Computed values

Sc3C(11-20) surface (R-3m, #166), 4.9 Å film
functional: DFT (r2SCAN)
WF: 3.16 eV